{"formula": "MgO₈Sc₄Zn", "sg": "F-43m, no. 216", "xc": "SevenNet-0+D3(BJ) (machine-learned potential)", "mean atomic volume [A^3/atom]": 12.0}